crystal & space group & case & functional & remark & energy of formation [eV] \\
\hline
PtSTe & C2/m, monoclinic & neutral sulfur-on-platinum antisite, relative to the pure elements, supercell of 36 atoms & r²SCAN & doubtful: it includes the strain energy of another functional's geometry & 2.4 \\
Pd3Se4 & R-3m, rhombohedral & neutral selenium-on-palladium antisite (next to 6 Se), supercell size: 28 atoms, chemical potential limit: Pd-rich & HSE & doubtful: it includes the strain energy of another functional's geometry & 2.7 \\
TaPd5Zn4 & P4/mmm, tetragonal & neutral missing zinc atom (site 1 of 2), relative to the pure elements, supercell of 40 atoms & GGA-PBEsol & - & 1.7 \\
BiCrF6 & R-3 & neutral Li interstitial, 32-atom cell, from the pure elements & GGA-PBEsol & - & -1.5 \\
SrPtGa & P-6m2, hexagonal & neutral interstitial carbon atom, relative to the pure elements, supercell of 24 atoms & LAK & doubtful: it includes the strain energy of another functional's geometry & 2.7 \\
InGa5As3Sb3 & Pmm2 & neutral As-on-Sb antisite (site 1 of 3), 24-atom cell, from the pure elements & LDA & doubtful: it includes the strain energy of another functional's geometry & -0.3 \\
Pb5SnSSe5 & P1, triclinic & neutral missing selenium atom (site 2 of 5), relative to the pure elements, supercell of 36 atoms & TM & doubtful: it includes the strain energy of another functional's geometry & 2.5 \\
SnGe5 & Pmm2, orthorhombic & neutral missing germanium atom (site 7 of 7), supercell size: 24 atoms, chemical potential limit: Sn-rich & HSE & doubtful: it includes the strain energy of another functional's geometry & 2.9 \\